First-principles data

| crystal | symmetry | theory | remark | result |
|---|---|---|---|---|
| β-Al2TiO5 | Cmcm | r2SCAN with independent particles and HSE06's gap, where absorption reaches 1 per μm | by direct transitions alone, 0.35 eV above the indirect gap | E(α = 1 μm⁻¹) 5.10 eV |
| Ag2PdI6 | C2/m | HSE06 with spin-orbit coupling | - | computed band-gap energy 1.05 eV |
| K2Li2Th3P4 | R-3m | r2SCAN+rVV10 | - | mass density 5.15 g/cm³; signed distance to the hull of all other phases (positive above) 37 meV per atom; E_coh 4.64 eV atom⁻¹; DOS at EF 0.49 per eV per atom |
| Rb2CuTaS4 | Fddd | r2SCAN with independent particles and HSE06's gap, at 589 nm | - | refractive-index anisotropy Δn at 589 nm (when below the direct energy gap) 0.230; n at 589 nm (for ħω < direct Eg) 2.21 |